DFT results

compound  symmetry  case  method  remark  result
MgCd5Te6  P-4m2  Se substituting for Te (site 1 of 3), 1 in 12  HSE06  -  calculated widest gap in the density of states around E_F 1.696 eV; calculated electronic gap between occupied and empty levels 1.696 eV
Sn3O4  P2_1/c, No. 14  tantalum-for-tin substitution (3-fold site), on 1 of 12 sublattice sites  optB86b-vdW  doubtful: it includes the strain energy of another functional's geometry  substitutional energy 0.81 eV